First-principles data

crystal; system; method; remark; (+1/-1) charge transition level above the VBM of amorphous Al2O3 [eV]
H interstitial near the amorphous Al2O3/amorphous SiO2 interface; site in a-SiO2 at 1.5 Å from interface no. 2, bound to 1 O in the +1 state and to 1 Al in the -1 state; HISS; "one site in one model; its depth differs with its charge; the same calculation in HSE06 missed its lab check"; 4.51